| Formula | Symmetry | System | Theory | Remark | Result |
|---|---|---|---|---|---|
| HfMo4 | R-3m | - | r²SCAN | - | near-Fermi-level density of states (DOS, window half-width ≈ 0.2 eV) 0.473 states/eV per atom |
| Zr4CN3 | Pmmm | - | r²SCAN | - | near-Fermi-level density of states (DOS, window half-width ≈ 0.2 eV) 0.310 states/eV per atom |
| AuInSb₂ | Pmm2, orthorhombic | - | HSE | doubtful: it relaxed to a cell whose proportions differ from the given one's by over 8% | near-Fermi-level density of states (DOS, window half-width ≈ 0.2 eV) 0.313 states/eV per atom; Fermi-surface average of vF 10.41 10⁵ m/s |
| SrSnP | P4/nmm, tetragonal | - | GGA-PBEsol | - | near-Fermi-level density of states (DOS, window half-width ≈ 0.2 eV) 0.267 states/eV per atom; free-carrier plasma energy averaged over all directions 4.116 eV; unscreened plasma energy in the basal plane 4.836 eV; free-carrier plasma energy in the c direction 2.012 eV; direction-averaged resistivity scaling figure of merit (ρ0λ) 26.06 10⁻¹⁶ Ω m²; resistivity–mean free path product in the basal plane 19.76 10⁻¹⁶ Ω m² |
| TlGaPBi | Cc, monoclinic | - | r²SCAN | - | near-Fermi-level density of states (DOS, window half-width ≈ 0.2 eV) 0.027 states/eV per atom |
| Be₂Nb | P6/mmm, hexagonal | - | LAK | - | near-Fermi-level density of states (DOS, window half-width ≈ 0.2 eV) 0.349 states/eV per atom; Fermi-surface average of vF 5.157 10⁵ m/s |
| SbO₂At | Cmcm, orthorhombic | -1% equibiaxial strain in (001) | rVV10 | doubtful | near-Fermi-level density of states (DOS, window half-width ≈ 0.2 eV) 0.482 states/eV per atom |
| CaCu2 | Imma | - | LDA | - | near-Fermi-level density of states (DOS, window half-width ≈ 0.2 eV) 0.377 states/eV per atom |
| V₂ZrTiN₄ | Cmmm, orthorhombic | - | LAK | not the ground state; doubtful | near-Fermi-level density of states (DOS, window half-width ≈ 0.2 eV) 0.665 states/eV per atom |
| MoW₂ | Cmme, orthorhombic | lattice parameters set to TaW₂ values | LDA | - | near-Fermi-level density of states (DOS, window half-width ≈ 0.2 eV) 0.560 states/eV per atom |
| Zr₂Ti₃VO₂ | Imm2, orthorhombic | -3.6% axial strain in the [010] direction | HSE12s | - | near-Fermi-level density of states (DOS, window half-width ≈ 0.2 eV) 0.433 states/eV per atom |
| BaCa2Ag | P4/mmm | - | vdW-DF-cx | - | near-Fermi-level density of states (DOS, window half-width ≈ 0.2 eV) 1.092 states/eV per atom; Fermi-surface average of vF 2.843 10⁵ m/s |
| ZrRuCoP₂ | I4̄m2, tetragonal | - | HSE | - | near-Fermi-level density of states (DOS, window half-width ≈ 0.2 eV) 0.293 states/eV per atom |
| AlC₂ | P6/mmm, hexagonal | lattice parameters set to AlB₂ values | HISS | doubtful: the k-mesh, or the interpolation on it, may be too coarse | near-Fermi-level density of states (DOS, window half-width ≈ 0.2 eV) 0.342 states/eV per atom |
| TiCuZnAl | Pmmm, orthorhombic | - | r²SCAN | - | near-Fermi-level density of states (DOS, window half-width ≈ 0.2 eV) 0.631 states/eV per atom; Fermi-surface average of vF 3.896 10⁵ m/s |
| Si₃C | R3m, rhombohedral | at a pressure of 7.5 GPa | HSE03 | doubtful: the result may owe much to the strain of another method's geometry | near-Fermi-level density of states (DOS, window half-width ≈ 0.2 eV) 0.186 states/eV per atom; Fermi-surface average of vF 8.700 10⁵ m/s |